Ni$_{5}$Sn (Cmmm, no. 65) by AM05 => net moment 0.14 μB/atom
zinc aluminum selenide (ZnAl$_{2}$Se$_{4}$) (I$\bar{4}$2m, no. 121) by MS1 => energy of formation -0.88 eV/atom
KCu$_{2}$As$_{2}$ (I4/mmm, no. 139) by GGA-PBEsol => resistivity times mean free path, ρλ (along c) 18.64 10⁻¹⁶ Ω m²
VMo$_{2}$B$_{2}$ (P4/mbm, no. 127) by SCAN => energy of formation -0.58 eV/atom